hexagonal GaN, iron on the gallium site complexed with lithium on the gallium site, charge -2, Cs symmetry, local vibrational mode: the highest of 9, mostly of atoms other than the defect's Li by r2SCAN (remark: may lie within the host's longitudinal optical band) -> mode kinetic energy fraction on N at 2.02 Å from the defect Li atom (higher value of 2 such neighbors) 0.32, fractional contribution to the mode's kinetic energy from the smaller contributor of 2 nitrogen atoms 2.02 Å from the defect's lithium 0.29, mode kinetic energy fraction on N at 2.03 Å from the defect's Li 0.09
Ge-I, substitutional sulfur atom, at the measured lattice, charge 0, C3v symmetry, local vibrational mode: the only one, 2-fold degenerate by r2SCAN (remark: the structure may be metastable in r2SCAN; may depend on the cell's size and k-points) -> fraction of the mode's kinetic energy localized on the defect's S atom 0.53, maximum kinetic energy distribution (KED) fraction among the 3 germanium atoms 2.39 Å from the defect's sulfur 0.08, fraction of the mode's kinetic energy on a Ge atom 2.39 Å from the defect's S atom (2nd largest fraction among 3 such atoms) 0.08, fraction of the mode's kinetic energy on a Ge atom 2.39 Å from the defect's S atom (3rd largest fraction among 3 such atoms) 0.08
zinc-blende GaAs in F-43m, O on As's site next to Si on Ga's site, charge 0, Cs symmetry, local vibrational mode: the 3rd highest of 4 by r2SCAN -> fraction of the mode's kinetic energy localized on the defect's Si atom 0.55, fraction of the mode's kinetic energy localized on the defect's O atom 0.28, kinetic energy fraction of the mode localized on a Ga neighbor at 1.97 Å from the defect O 0.05, mode kinetic energy fraction on As at 2.38 Å from the defect Si atom (higher value of 2 such neighbors) 0.04, fractional contribution to the mode's kinetic energy from the smaller contributor of 2 arsenic atoms 2.38 Å from the defect's silicon 0.04, vibration angle of the defect's Si atom from a ⟨100⟩ direction 12 °
monoclinic HfO$_{2}$ in P2$_{1}$/c, niobium on the hafnium site complexed with silicon on the hafnium site, charge 0, C1 symmetry, local vibrational mode: the 2nd highest of 2, mainly a stretch of O-Si by r2SCAN (remark: may lie within the host's longitudinal optical band) -> mode kinetic energy fraction on O at 1.66 Å from the defect's Si 0.59, fraction of the mode's kinetic energy localized on the defect's Si atom 0.24, mode kinetic energy fraction on O at 1.71 Å from the defect's Si 0.04
wurtzite AlN, boron on the aluminum site complexed with silicon on the aluminum site, charge -1, C1 symmetry, local vibrational mode: the highest of 4, mainly a stretch of N-Si by r2SCAN -> mode kinetic energy fraction on N at 1.69 Å from the defect's Si 0.69, fraction of the mode's kinetic energy localized on the defect's Si atom 0.21, vibration angle of the defect's Si atom with respect to the c-axis 68 °
bixbyite In$_{2}$O$_{3}$ in Ia$\bar{3}$, molybdenum on the indium site complexed with an oxygen self-interstitial, charge 0, C1 symmetry, local vibrational mode: the 2nd highest of 6 by r2SCAN -> fraction of the mode's kinetic energy on one O atom 2.39 Å from the defect O atom 0.43, fraction of the mode's kinetic energy on one O atom 2.31 Å from the defect O atom 0.19, fraction of the mode's kinetic energy localized on the defect's O atom 0.16, fraction of the mode's kinetic energy on one O atom 2.49 Å from the defect O atom 0.07, squared amplitude of the normalized mass-weighted eigenvector on an O atom close to the defect 0.04
cubic InP in F$\bar{4}$3m, nitrogen on the phosphorus site complexed with the hydrogen interstitial, charge +1, C3v symmetry, local vibrational mode: the 3rd highest of 4, 2-fold degenerate by r2SCAN -> fraction of the mode's kinetic energy localized on the defect's N atom 0.86, fraction of the mode's kinetic energy localized on the defect's H atom 0.07
monoclinic ZrO2 in P21/c, Al on Zr's site next to C on O's site, charge +1, at a 3-fold site of O, C1 symmetry, local vibrational mode: the only one, an asymmetric O-C-Al stretch by r2SCAN -> fraction of the mode's kinetic energy localized on the defect's C atom 0.68, mode kinetic energy fraction on O at 1.43 Å from the defect's C 0.20, fraction of the mode's kinetic energy localized on the defect's Al atom 0.06, mode kinetic energy fraction on O at 1.49 Å from the defect's C 0.06